Calculations on WSBr4 [I4] with r2SCAN+rVV10 yield a net magnetization of 0.00 μB per atom.

With r²SCAN, we obtain for the thorium ruthenium silicide Th2RuSi3 [Imm2] an E_f of -0.81 eV atom⁻¹.